Task: estimate the PBE0 result for the cotunnite-type barium hydride (010) surface (10.3 Å thin film).
Answer: electron affinity 0.5 eV

Q: What does DFT-PBEsol give for the MgCd2SeTe2 (010) surface (Cm) (9.0 Å thin film)?
A: The electron affinity is 3.9 eV.

Measurements on BN (cubic, F-43m) find an electron affinity of -0.3 eV.
Q: What does DFT-r2SCAN give for a 2D slab of boron nitride (P-6m2) (1 layer thick)?
A: The electron affinity is 0.8 eV.

Q: What does DFT-PBE give for the cesium triiodide (001) surface (Pnma) (10.5 Å thin film)?
A: The electron affinity is 4.1 eV.

Task: estimate the DFT-PBEsol result for the (311) surface of antifluorite Li2Te (Fm-3m) (11.8 Å film).
Answer: electron affinity 2.5 eV

Task: estimate the HSE06@PBE result for a 2D slab of tungsten trisulfide (P4/ncc) (number of layers: 2).
Answer: electron affinity 4.4 eV

As measured, GaSe (phase not stated) has an electron affinity of 3.35 eV.
Task: estimate the PBE0@PBE result for a sheet of β-GaSe (P63/mmc) (1 layer).
Answer: electron affinity 3.1 eV

Q: What does DFT-PBE give for the sodium hydride (110) surface (Fm-3m) (8.5 Å thin film)?
A: The electron affinity is 1.4 eV.